DFT results

Q: What does r2SCAN-L give for a substitutional cobalt impurity at the palladium site in FeSi-type PdAl (1-in-16 replacement)?
A: The density of states within about 0.4 eV of the Fermi level is 0.338 states/eV per atom.

Q: What does rev-vdW-DF2 give for HfSn₂S₆ in C2/m?
A: The hole mass (harmonic mean over directions) is 0.556 m_e.

Task: estimate the r2SCAN+SOC result for neutral interstitial helium in Ta₄NbMo₃ in Pmmm (pure-element reservoirs, 32-atom supercell) (remark: doubtful: it includes the strain energy of another functional's geometry).
Answer: formation energy 3.77 eV

Q: What does PET-OMat-S (machine-learned potential) give for InNiO3 in R3c (remark: without LO-TO splitting)?
A: The highest zone-center phonon is 550 cm-1.

Q: What does r2SCAN give for RbKZrCl₆ in I-4 (remark: doubtful)?
A: The hole mass (harmonic mean over directions) is 2.288 m_e.

Q: What does PBEsol give for a substitutional vanadium impurity at the chromium site in CrCuAl₂ in P4/mmm (1-in-8 replacement)?
A: The substitution energy is -0.34 eV.

Q: What does PBEsol give for ThCd₂ (10-11) in P6/mmm (film thickness 13.3 Å) (remark: doubtful)?
A: The density of states within about 0.2 eV of the Fermi level is 0.862 states/eV per atom.

Task: estimate the r2SCAN result for Cu₄Ga₃FeS₈ in C2.
Answer: magnetic moment 0.31 μB/atom

Q: What does r2SCAN give for Ta₇Mo in R-3m?
A: The calculated band gap is 0.00 eV.

Q: What does PBEsol give for Co₂Ni in I4/mmm?
A: The lattice constant a is 2.445 Å, the lattice constant c is 10.42 Å, the density is 9.416 g/cm³, the mean distance to the nearest neighbour is 2.436 Å and the shortest distance between two atoms is 2.431 Å.

Task: estimate the r2SCAN+SOC result for In₄AlPSb₄ (100) in Imm2 (film thickness 4.4 Å).
Answer: calculated smallest direct gap 1.554 eV

Task: estimate the HISS result for ZnO (11-20) in R3m (film thickness 4.8 Å).
Answer: calculated smallest direct gap 3.937 eV
Measurements on bulk ZnO (P63mc) find a band gap of 3.35 eV (300 K).

Q: What does optB86b-vdW give for alpha-FeSi₂ (110) (film thickness 9.5 Å) (remark: doubtful: it includes the strain energy of another functional's geometry)?
A: The surface energy is 1.98 J/m2.

Q: What does r2SCAN+rVV10+SOC give for Cd₄S₃Se in P-4m2?
A: The calculated widest gap near the Fermi level is 1.274 eV and the calculated gap between filled and empty levels is 1.274 eV.

Task: estimate the optB88-vdW result for Fe₄CoNiSn₆ in Immm.
Answer: density of states within about 0.4 eV of the Fermi level 0.774 states/eV per atom, spin polarisation near the Fermi level -31.64 % and largest spin moment on one atom 1.391 μB

Q: What does r2SCAN give for CoCrP₂ in P2₁/m?
A: The density of states within about 0.4 eV of the Fermi level is 0.610 states/eV per atom.

Q: What does r2SCAN+D3(BJ) give for Nb₂TeSe₅ in Pm?
A: The formation energy is -0.69 eV/atom.

Q: What does r2SCAN give for Ni2AuAgSn4 in C2/m?
A: The lattice constant a is 12.89 Å, the lattice constant b is 4.108 Å, the lattice constant c is 7.106 Å, the density is 9.483 g/cm³, the mean distance to the nearest neighbour is 2.632 Å and the β of the conventional cell is 123.4 °.

Q: What does SevenNet-l3i5 (machine-learned potential) give for a neutral Se interstitial in Rb2SeF4Br2 in I4/mmm (36-atom cell, from the pure elements)?
A: The formation energy is 0.77 eV.

Q: What does r2SCAN give for Zr₃TaSi₂ (110) in Fmm2 (film thickness 11.3 Å)?
A: The mean distance to the nearest neighbour is 2.697 Å, the distance between the film's outermost nuclei is 10.12 Å and the shortest distance between two atoms is 2.575 Å.

Task: estimate the r2SCAN result for the neutral lanthanum self-interstitial in La₂Y₃ScTe₆ in P-1 (36 atoms per supercell).
Answer: largest shift of a host atom 2.456 Å

Q: What does HSE06 give for the (100) surface of La4Pd2Ag5 in P2/m (14.8 Å film)?
A: The work function is 3.46 eV.

Q: What does HSE06 give for Pb substituting for In in a sheet of InGaTe2 (1 in 9) (remark: doubtful: it includes the strain energy of another functional's geometry)?
A: The substitution energy is 1.28 eV.

Q: What does HSE06 give for the (11-20) surface of Ti2InN in R-3m (4.6 Å film)?
A: The work function is 3.76 eV.